First-principles data

With r²SCAN with HSE06's shift, we obtain for a-Sn7Se93 (at.%) (remark: a learned potential made the glass) a real part of the refractive index at 1550 nm of 2.696.

With r²SCAN+rVV10, we obtain for a-B0.56La0.37Si0.07O0.93N0.4 (remark: a learned potential made the glass) a harmonic cV at 100 K of 0.204 kJ/(kg K), a harmonic cV at 150 K of 0.288 kJ/(kg K), a harmonic cV at 200 K of 0.354 kJ/(kg K), a harmonic cV at 250 K of 0.409 kJ/(kg K), a harmonic cV at 300 K of 0.455 kJ/(kg K) and a harmonic cV at 400 K of 0.525 kJ/(kg K).